Computed values

formula & theory & remark & bond dissociation energy (BDE) at 0 K [eV] \\
\hline
Ta + Br dissociation channel of the isolated TaBr molecule & r2SCAN-D4//ωB97X-D3(BJ) & not checked against measurements; includes a large, rough spin-orbit shift; a ground state's spin is unsure; an atom's spin-orbit lowering may be too small & 3.76 \\
unimolecular decomposition of TeOCl(g) to TeO(g) and Cl(g) & CCSD(T)//ωB97X-D3(BJ) & not checked against measurements & 2.51 \\
unimolecular decomposition of PdOF(g) to PdF(g) and O(g) & CCSD(T)//ωB97X-D3(BJ) & not checked against measurements & 2.89 \\
the gas-phase dissociation ZnMeEt → ZnEt + CH3 & ωB97M-V//ωB97X-D3(BJ) & not checked against measurements & 3.12 \\